Computed values

crystal  symmetry  case  theory  result
NiPt8  I4/mmm  -  PET-OMat-S (machine-learned potential)  ΔHf -0.03 eV/atom
(001)-oriented Sn2AuNi surface  Pmmn  9.0 Å film  r2SCAN+rVV10  work function φ 4.67 eV